With r2SCAN on PBEsol geometries, we obtain for antisite disorder in Al2Ti [Cmmm] (chemical long-range order -0.01 (1 ordered, 0 random), spin-polarized from a ferromagnetic start) (remark: this functional tends to overestimate metals' moments; relaxed without spin) a mean size of an atom's magnetic moment of 0.05 μB and a largest size of an atom's magnetic moment of 0.71 μB. Calculations on randomly placed Si vacancies in FeSi2 [P4/mmm] (6.2 per 100 lattice sites, i.e. 9% of the Si sublattice, ferromagnetic initialization) with r2SCAN on PBEsol geometries (remark: some moments ended antiparallel, which may not be the lowest order; not fully relaxed; this functional tends to overestimate metals' moments) yield a mean size of an atom's magnetic moment of 0.06 μB and a largest size of an atom's magnetic moment of 2.32 μB. Calculations on structurally amorphous Co2Si (quenched from the melt, started from a ferromagnetic spin configuration) with r2SCAN on PBEsol geometries (remark: this functional tends to overestimate metals' moments; a learned potential made the glass) yield a mean size of an atom's magnetic moment of 0.71 μB and a largest size of an atom's magnetic moment of 1.86 μB. Calculations on amorphous Ni72Al18N10 (melt-quenched, begun with parallel moments) with LDA on PBEsol geometries (remark: a learned potential made the glass) yield a mean size of an atom's magnetic moment of 0.00 μB and a largest size of an atom's magnetic moment of 0.00 μB. Calculations on randomly placed Al vacancies in CoAl [Pm-3m] (11.8 per 100 lattice sites, i.e. 24% of the Al sublattice, ferromagnetic initialization) with r2SCAN on PBEsol geometries (remark: some moments ended antiparallel, which may not be the lowest order; not fully relaxed; this functional tends to overestimate metals' moments) yield a mean size of an atom's magnetic moment of 0.37 μB and a largest size of an atom's magnetic moment of 2.03 μB. With LDA on PBEsol geometries, we obtain for randomly placed interstitial O atoms in Ni3Al [Pm-3m] (5.8 per 100 lattice sites, begun with parallel moments) (remark: any ferromagnetism of this host is weak, and may not be real) a mean size of an atom's magnetic moment of 0.03 μB and a largest size of an atom's magnetic moment of 0.12 μB. With DFT-PBEsol, we obtain for randomly placed interstitial O atoms in CoSi [P213] (concentration of 3.1 per 100 lattice sites, magnetic moments initialized parallel) a mean size of an atom's magnetic moment of 0.01 μB and a largest size of an atom's magnetic moment of 0.37 μB. Calculations on structurally amorphous Ni36Al24N40 (quenched from the melt, started from a ferromagnetic spin configuration) with r2SCAN on PBEsol geometries (remark: some moments ended antiparallel, which may not be the lowest order; some light atoms bonded to each other; its elements have begun to separate, so it may depend on the cell's size; not fully relaxed; this functional tends to overestimate metals' moments; a learned potential made the glass) yield a mean size of an atom's magnetic moment of 0.08 μB and a largest size of an atom's magnetic moment of 0.87 μB. With r2SCAN on PBEsol geometries, we obtain for randomly placed Mn atoms on Ru sites in Ru [P63/mmc] (concentration of 3.1 per 100 lattice sites, magnetic moments initialized parallel) (remark: some moments ended antiparallel, which may not be the lowest order; this functional tends to overestimate metals' moments) a mean size of an atom's magnetic moment of 0.15 μB and a largest size of an atom's magnetic moment of 2.91 μB. Calculations on randomly placed Si vacancies in Ti5Si3 [P63/mcm] (6.2 per 100 lattice sites, i.e. 17% of the Si sublattice, ferromagnetic initialization) with DFT-PBEsol (remark: relaxed without spin) yield a mean size of an atom's magnetic moment of 0.00 μB and a largest size of an atom's magnetic moment of 0.16 μB.